Calculated properties

Q: What does GGA-PBEsol give for Mg2Cd5STe6 (R3m)?
A: The volume is 32.4 A^3/atom.

Q: What does r²SCAN give for BiInSe2 (#160)?
A: The lowest zone-centre optic mode frequency (negative when imaginary) is 46.48 cm⁻¹, the average lattice thermal conductivity at 300 K is 1.031 W/(m K), the lattice thermal conductivity perpendicular to the c axis at 300 K is 1.339 W/(m K), the phonon thermal conductivity along the c-axis at 300 K is 0.415 W/(m K) and the average κ_L at 300 K (isotopically pure) is 1.032 W/(m K).

Task: estimate the optB86b-vdW result for La5YAu4Hg2 (#107) (remark: doubtful: it includes the strain energy of another functional's geometry).
Answer: ΔH_f -0.72 eV atom⁻¹

Task: estimate the DD-r2SCANH result for Zn4As2IBr (I-4).
Answer: calculated energy band gap 2.54 eV

Task: estimate the PET-OMAD-S (machine-learned potential) result for Hf2RuCu (#225) (uniaxial strain ε = +1.6% along [110]).
Answer: ΔE vs. the undeformed cell 1.765 meV atom⁻¹ and applied uniaxial stress (σ > 0 for tension) 2.133 GPa

Q: What does GGA-PBEsol give for TaNb5N3 (#8)?
A: The electron-phonon resistivity at 300 K is 27.1 μΩ cm.

Task: estimate the HSE06 result for ReInAl2 (#139).
Answer: bulk modulus B 154 GPa

Q: What does HSE06 give for AlInGaAsP2 (#20)?
A: The theoretical density is 4.217 g/cm³, the average nearest-neighbor distance ⟨d_NN⟩ is 2.419 Å, the cell parameter a is 5.673 Å, the lattice parameter b is 17.05 Å, the lattice constant c is 5.673 Å and the average bond length from In to its 4 closest atoms is 2.571 Å.

Q: What does PET-OMAD-S (machine-learned potential) give for InAl5Sb6 (P3m1)?
A: The ΔH_f is -0.10 eV atom⁻¹.

Q: What does evGW0@PBEsol give for GeClI (#62) (keeping the SnClI lattice)?
A: The calculated smallest direct gap is 3.454 eV.

Q: What does PET-OMat-S (machine-learned potential) give for ordered Si0.5Ge0.5 (#187) (shear strain of +1.2% between the [0001] and [11-20] directions)?
A: The ΔE vs. the undeformed cell is 0.462 meV atom⁻¹ and the stress in shear is 0.563 GPa.

Task: estimate the GGA-PBEsol result for ordered GaP0.5Sb0.5 (#8).
Answer: ΔH_f -0.22 eV atom⁻¹

Task: estimate the HSE06 result for TaNbCo3Cu (R3m) (+3% biaxial strain in the (0001) plane, other dimensions held).
Answer: lowest zone-centre optic mode frequency (negative when imaginary) -56.54 cm⁻¹

Task: estimate the PET-MAD-S 1.6 (machine-learned potential) result for PbHg2MgTe2S2 (#5).
Answer: bulk modulus B 34 GPa

Task: estimate the GGA-PBEsol result for NbAgAu3 (Cm).
Answer: longitudinal wave velocity of the polycrystalline aggregate 3.803 km s⁻¹, transverse sound velocity v_t of the polycrystalline aggregate 1.534 km s⁻¹ and Debye temperature from elastic constants 201.6 K

Q: What does PBEsol+U give for TbSH (#129)?
A: The calculated energy band gap is 0.00 eV.